Calculated properties

crystal  space group  system  functional  remark  energy of formation [eV]
PbHgNa2Li4  P4/mmm, No. 123  neutral Hg vacancy (V_Hg), 32-site supercell, all Δμ = 0 relative to the elemental phases  GGA-PBEsol  -  1.31
Al10MoNb  R-3, No. 148  neutral Al-on-Mo antisite (Al_Mo), 48-site supercell, all Δμ = 0 relative to the elemental phases  MACE-MPA-0 (machine-learned potential)  -  2.27
Al5P4As  R3m  neutral Al vacancy (site 3 of 5), 30-atom cell, from the pure elements  MACE-MPA-0+D3(BJ) (machine-learned potential)  -  3.97
Ti4CN3  R-3m, No. 166  neutral C vacancy (V_C), 32-site supercell, all Δμ = 0 relative to the elemental phases  optB88-vdW  doubtful: it includes the strain energy of another functional's geometry  1.48
SnHfO4  Cm, No. 8  neutral O vacancy (V_O) (site 2 of 8), 36-site supercell, all Δμ = 0 relative to the elemental phases  SevenNet-0+D3(BJ) (machine-learned potential)  -  5.62
GaB5As6  Cm, No. 8  neutral As vacancy (V_As) (site 4 of 6), 36-site supercell, all Δμ = 0 relative to the elemental phases  r²SCAN  doubtful: it includes the strain energy of another functional's geometry  4.98
ordered InAs0.25Sb0.75  R3m, No. 160  neutral In vacancy (V_In) (site 4 of 4), 32-site supercell, all Δμ = 0 relative to the elemental phases  GGA-PBEsol  -  2.31
In5GaAlN7  R3m  neutral Al-on-In antisite (site 3 of 5), 42-atom cell, from the pure elements  r²SCAN  -  -3.00
ordered Hf0.5Ti0.5O2  Pc, No. 7  neutral Ti vacancy (V_Ti), 24-site supercell, all Δμ = 0 relative to the elemental phases  GGA-PBEsol  -  15.45
SnGeSSe  R3m, No. 160  neutral Se-on-S antisite (Se_S), 28-site supercell, all Δμ = 0 relative to the elemental phases  LDA  doubtful: it relaxed to a cell whose proportions differ from the given one's by over 8%  0.25
ferroelectric lithium tantalate  -  neutral Li-on-Ta antisite (Li_Ta), 40-site supercell, all Δμ = 0 relative to the elemental phases  MACE-MPA-0 (machine-learned potential)  -  12.59
GeSb2Se4  R3m, No. 160  neutral Sb vacancy (V_Sb) (site 2 of 2), 28-site supercell, all Δμ = 0 relative to the elemental phases  optB88-vdW  doubtful: it includes the strain energy of another functional's geometry  0.83